DFT results

AuMg (0 0 1) surface (I4<sub>1</sub>/amd, No. 141) / r2SCAN meta-GGA / surface energy 1.01 J/m2
C<sub>3</sub>Cr<sub>2</sub>Y<sub>2</sub> (0 0 1) surface (C2/m, No. 12) / r2SCAN meta-GGA / work function 3.89 eV